DFT results

crystal	symmetry	method	result
La2ZnSb	Amm2	r2SCAN+rVV10	plasma frequency 2.20 eV; rms Fermi velocity 2.63 ×10⁵ m/s; resistivity times mean free path 30.0 ×10⁻¹⁶ Ω m²; lowest plasma frequency 1.44 eV; highest plasma frequency 3.14 eV; resistivity times mean free path along best axis 16.4 ×10⁻¹⁶ Ω m²
Ba2FeV2O9	P2_1/m, No. 11	r2SCAN+U	field gradient Vzz (Fe) 2.91 ×10²¹ V/m²; field gradient's asymmetry (Fe) 0.83
Zr3PtAu2Al3	P-62m	r2SCAN	states at the Fermi level 0.32 per eV per atom
FrLiCdO2	C2/m, No. 12	r2SCAN	field gradient Vzz (Cd) 12.7 ×10²¹ V/m²; field gradient's asymmetry (Cd) 0.14
Hf3RuGa3	Cmcm, No. 63	r2SCAN	absorption of a small sphere in water (400 to 700 nm) 17 μm²/μm³; absorption of a small sphere in water (700 to 1350 nm) 5.7 μm²/μm³
LaCu2O4	I4_1/a, No. 88	r2SCAN	bulk modulus 158 GPa
TiRhAl	P63/mmc	r2SCAN	states at the Fermi level per eV per atom of its element (Ti 3d) 0.67; states at the Fermi level per eV per atom of its element (Rh 4d) 0.32; states at the Fermi level per eV per atom of its element (Al 3p) 0.20
Ca2IrGa3	P6_3/mmc, No. 194	r2SCAN	permittivity at 633 nm (ε1) 6.4; permittivity at 633 nm (ε2) 20